Calculated properties

Within DFT (r2SCAN), a (100)-oriented surface of Ni2CoW (space group I4/mmm) (3.5 Å thick film) (remark: doubtful: the cells may be in different spin or electronic states, so their differences needn't come from the stated change) is found to have a surface energy per unit area of 3.03 J/m2.

Within MACE-MPA-0 (machine-learned potential), a (110)-oriented surface of SnFeRuZr (space group F-43m) (4.4 Å thick film) is found to have a surface energy per unit area of 1.52 J/m2.

The (100) surface of Hf2Zr3C5 (space group C2/m) (19.0 Å film) was studied in DFT-PBEsol, where its surface energy per unit area equals 4.00 J/m2.

A (101)-oriented surface of AgPd4Ca5 (space group P4/mmm) (13.7 Å thick film) was studied in HISS (remark: doubtful: it includes the strain energy of another functional's geometry), where its surface energy per unit area equals 1.10 J/m2.

Within DFT (r2SCAN), a (001)-oriented surface of RuV2 (space group Cmcm) (6.3 Å thick film) is found to have a surface energy per unit area of 2.98 J/m2.

Within rMS-RPBEl, a (010)-oriented surface of Ga2AgSc2 (space group C2/m) (6.3 Å thick film) (remark: doubtful: it includes the strain energy of another functional's geometry) is found to have a surface energy per unit area of 1.44 J/m2.

A (010)-oriented surface of Ga2Co4Ca3 (space group C2/m) (4.1 Å thick film) was studied in r²SCAN+SOC (remark: doubtful: it includes the strain energy of another functional's geometry), where its surface energy per unit area equals 1.07 J/m2.

A (111)-oriented surface of Cu2P (space group Fm-3m) (15.6 Å thick film) was studied in hybrid DFT (HSE06) (remark: doubtful: it includes the strain energy of another functional's geometry), where its surface energy per unit area equals 0.68 J/m2.

A (010)-oriented surface of gallium niobate (space group P2/c) (11.1 Å thick film) was studied in WC (remark: doubtful: it includes the strain energy of another functional's geometry), where its surface energy per unit area equals 1.27 J/m2.

A (001)-oriented surface of InZn5Zr6 (space group Immm) (19.6 Å thick film) was studied in HSEsol (remark: doubtful: it includes the strain energy of another functional's geometry), where its surface energy per unit area equals 1.95 J/m2.

Within HSE12s+SOC, the (010) surface of In2AlSb3 (space group Cm) (5.8 Å film) (remark: doubtful: it includes the strain energy of another functional's geometry) is found to have a surface energy per unit area of 0.19 J/m2.

The (110) surface of Ti3Zn2Ga (space group P4/mmm) (7.9 Å film) was studied in hybrid DFT (HSE06) (remark: doubtful: it includes the strain energy of another functional's geometry), where its surface energy per unit area equals 1.84 J/m2.

The (010) surface of La2WMoC3 (space group Cm) (8.5 Å film) was studied in BEEF-vdW (remark: doubtful: it includes the strain energy of another functional's geometry), where its surface energy per unit area equals 1.60 J/m2.

A (001)-oriented surface of AgS2 (space group Pa-3) (15.3 Å thick film) was studied in hybrid DFT (HSE06) (remark: doubtful: it includes the strain energy of another functional's geometry), where its surface energy per unit area equals 0.21 J/m2.

The (100) surface of TiIn3 (space group I4/mmm) (8.3 Å film) was studied in PET-OMAD-S (machine-learned potential), where its surface energy per unit area equals 1.05 J/m2.

Within vdW-DF3-opt2, a (001)-oriented surface of Pb4Se3Te (space group P21/m) (10.1 Å thick film) (remark: doubtful: it includes the strain energy of another functional's geometry) is found to have a surface energy per unit area of 0.50 J/m2.

The (10-11) surface of TaCo6Ge6 (space group P6/mmm) (7.5 Å film) was studied in PET-OMat-S (machine-learned potential), where its surface energy per unit area equals 1.39 J/m2.

Within PET-MAD-S 1.6 (machine-learned potential), the (010) surface of Cu2HgGeSSe3 (space group Cm) (12.1 Å film) is found to have a surface energy per unit area of 0.47 J/m2.

Within DFT-PBEsol, a (101)-oriented surface of In2Ir (space group I4/mcm) (4.3 Å thick film) is found to have a surface energy per unit area of 1.01 J/m2.

The (001) surface of IrIn2O6 (space group P42/mnm) (9.8 Å film) was studied in hybrid DFT (HSE06) (remark: doubtful: it includes the strain energy of another functional's geometry), where its surface energy per unit area equals 1.50 J/m2.

The (010) surface of PdCo3SiGe3 (space group Cm) (5.4 Å film) was studied in DFT (r2SCAN) (remark: doubtful: the cell's symmetry or starting geometry may have kept it from a lower structure), where its surface energy per unit area equals 1.48 J/m2.

Within hybrid DFT (HSE06), the (010) surface of BaRh2In5 (space group Immm) (19.5 Å film) (remark: doubtful: it includes the strain energy of another functional's geometry) is found to have a surface energy per unit area of 0.85 J/m2.

A (100)-oriented surface of NiNbAs (space group Pnma) (6.2 Å thick film) was studied in HISS (remark: doubtful: it includes the strain energy of another functional's geometry), where its surface energy per unit area equals 2.60 J/m2.

Within HISS+SOC, a (100)-oriented surface of ScLa2Ge2 (space group P4/mbm) (11.2 Å thick film) (remark: doubtful: it includes the strain energy of another functional's geometry) is found to have a surface energy per unit area of 1.32 J/m2.

A (001)-oriented surface of W2TaZrC4 (space group P21/m) (9.0 Å thick film) was studied in r²SCAN+SOC (remark: doubtful: it includes the strain energy of another functional's geometry), where its surface energy per unit area equals 1.47 J/m2.

A (11-20)-oriented surface of α-titanium(III) oxide (5.0 Å thick film) was studied in PET-MAD-S 1.6 (machine-learned potential), where its surface energy per unit area equals 1.55 J/m2.

A (100)-oriented surface of V3Ti (space group P4/nmm) (7.5 Å thick film) was studied in DFT (LDA) (remark: doubtful: it includes the strain energy of another functional's geometry), where its surface energy per unit area equals 2.51 J/m2.

Within DFT-PBEsol, a (110)-oriented surface of GaCuNiRh (space group F-43m) (10.2 Å thick film) is found to have a surface energy per unit area of 1.98 J/m2.

The (110) surface of InAlS2 (space group C2/m) (15.2 Å film) was studied in DFT (LDA), where its surface energy per unit area equals 0.71 J/m2.

A (100)-oriented surface of AlCu5Ni2Pt2 (space group C2) (8.4 Å thick film) was studied in hybrid DFT (HSE06) (remark: doubtful: it includes the strain energy of another functional's geometry), where its surface energy per unit area equals 1.51 J/m2.

A (110)-oriented surface of Ga2Zn2Au5 (space group C2/m) (7.8 Å thick film) was studied in MACE-MPA-0 (machine-learned potential), where its surface energy per unit area equals 0.56 J/m2.

A (001)-oriented surface of PtCo (space group P4/nmm) (14.4 Å thick film) was studied in MACE-MPA-0 (machine-learned potential), where its surface energy per unit area equals 1.47 J/m2.